Simulation summary

Task: estimate the ωB97M-V//ωB97X-D3(BJ) result for the gas-phase ion-pair formation e⁻ + AsHMe → AsH⁻ + CH3⁺ + e⁻ (remark: not checked against measurements).
Answer: thermochemical threshold at 0 K 11.21 eV

Q: What does ωB97X-D3(BJ) give for gaseous Ti(CH2SiMe3)Cl3 (name: trichloro(trimethylsilylmethyl)titanium)?
A: The titanium–carbon distance (centre to ligand) is 1.981 Å, the titanium–chlorine distance (centre to ligand) is 2.182 Å, the ∠C–Ti–Cl is 106 °, the smallest Cl–Ti–Cl bond angle is 112 ° and the maximum bond angle θ(Cl-Ti-Cl) is 114 °.